| crystal | case | theory | remark | vertical CTL (+1 → +2) referenced to the VBM of a-ZrO2 [eV] | relaxation energy after the vertical transition from charge +1 to +2 [eV] | ΔQ (+2/+1) [amu^½ Å] |
|---|---|---|---|---|---|---|
| an O vacancy near the interface of amorphous ZrO2 on amorphous Al2O3 | 0.5 Å into the amorphous Al2O3 from interface 2, at a site bonded to 2 Al + 1 Zr | HSE | one site in one model; a nearby site is lower; a lower state of another sort isn't counted; a lower structure may be missing; this method missed its lab check; includes rebonding | 1.59 | 1.37 | 11.9 |